hybrid DFT (HSE06) gives Co₅Ge₃ (101̄1) (P6₃/mcm, No. 193) (d_slab = 7.4 Å) a work function Φ of 4.3 eV.
DFT (r2SCAN) predicts that CaGaPdZn (112̄0) (R3m, No. 160) (d_slab = 6.5 Å) has a work function Φ of 3.3 eV.
optB88-vdW predicts that a (101̄0)-oriented film of InRuSc (~11 Å thick, indexed on the ordered crystal's axes, outermost In replaced by Si) has a work function Φ of 4.5 eV.
DFT (PBEsol) predicts that CuLa₃ (100) (Imm2, No. 44) (d_slab = 5.4 Å) has a work function Φ of 3.1 eV.
DFT (r2SCAN) gives AuBa₂Mg (112̄0) (R3m, No. 160) (d_slab = 9.5 Å) a work function Φ of 2.7 eV.
r2SCAN+SOC predicts that AgMgPdZr (110) (F4̄3m, No. 216) (d_slab = 18.6 Å) has a work function Φ of 3.8 eV.
DFT (r2SCAN) gives FeMoTa₂ (110) (Fm3̄m, No. 225) (d_slab = 6.6 Å) (remark: doubtful) a work function Φ of 4.7 eV.
DFT (PBEsol) predicts that N₅Nb₂Zr₃ (110) (C2/m, No. 12) (d_slab = 12.0 Å) has a work function Φ of 3.5 eV.